| Compound | System | Method | Remark | Thermochemical threshold energy at 0 K [eV] |
|---|---|---|---|---|
| the gas-phase dissociative electron attachment e⁻ + Pd(OH)(Me-amd) → Pd(OH)⁻ + Me-amd | Me-amd: N,N'-dimethylacetamidinato | ωB97M-V//ωB97X-D3(BJ) | not checked against measurements | 1.38 |
| gas-phase DEA pathway from MgCl(NiPr₂) to the fragment anion NiPr₂⁻ and its neutral counterpart MgCl | - | PBE0-D3(BJ)//ωB97X-D3(BJ) | not checked against measurements | 2.26 |
| gas-phase dissociative ionization e⁻ + SiCl(NMe2)2 → SiCl(NMe2) + NMe2⁺ (rearranged) + 2 e⁻ | - | PBE0-D3(BJ)//ωB97X-D3(BJ) | not checked against measurements | 7.86 |
| gas-phase dissociative electron attachment e⁻ + NbF5(OMe2) → NbF4(OMe2)⁻ (as loosely held pieces) + F | - | r²SCAN-D4//ωB97X-D3(BJ) | not checked against measurements | 4.92 |
| the gas-phase dissociative electron attachment e⁻ + Pt(CO)3(CNMe) → Pt(CO)2(CNMe)⁻ + CO | CNMe: methyl isocyanide | B2GP-PLYP-D3(BJ)//ωB97X-D3(BJ) | not checked against measurements | -0.09 |
| gas-phase dissociative electron attachment e⁻ + LaH(iPr)2 → La(iPr)2 + H⁻ | - | r²SCAN-D4//ωB97X-D3(BJ) | not checked against measurements | 2.19 |
| the gas-phase dissociative electron attachment e⁻ + MoO2Cl2(OH2) → MoOCl2(OH2)⁻ (as loosely held pieces) + O | - | CCSD(T)//ωB97X-D3(BJ) | not checked against measurements; some of this molecule's thresholds have a large triples correction | 4.04 |
| gas-phase ion-pair formation e⁻ + Pt(MeCp)HMe2 → Pt(MeCp)HMe⁺ + CH3⁻ + e⁻ | - | r²SCAN-D4//ωB97X-D3(BJ) | not checked against measurements | 9.10 |
| the gas-phase dissociative ionization e⁻ + Sn(hmds)(OH) → Sn(OH) + hmds⁺ (rearranged) + 2 e⁻ | hmds: bis(trimethylsilyl)amido | r²SCAN-D4//ωB97X-D3(BJ) | not checked against measurements | 9.11 |
| gas-phase dissociative electron attachment e⁻ + Nb(tBu)F₄ → NbF₄⁻ + tBu | - | B2GP-PLYP-D3(BJ)//ωB97X-D3(BJ) | not checked against measurements | 0.52 |
| gas-phase dissociative ionization e⁻ + Cr(C2Me2)(CO)4 → Cr(C2Me2)(CO)3⁺ + CO + 2 e⁻ | C2Me2: 2-butyne | B2GP-PLYP-D3(BJ)//ωB97X-D3(BJ) | not checked against measurements; a ground state's spin is unsure | 9.69 |
| the gas-phase dissociative ionization e⁻ + InCpCl2 → InCl2 + Cp⁺ + 2 e⁻ | - | CCSD(T)//ωB97X-D3(BJ) | not checked against measurements | 10.67 |